First-principles data

formula; symmetry; system; functional; nearest-neighbour Si–Te distance, charge state +4 [Å]; nearest-neighbour Si–Te distance, charge state +2 [Å]
BiSbTe3; P2/m; interstitial Si, an ordered alloy; DD-RSH-CAM; 2.50; 2.86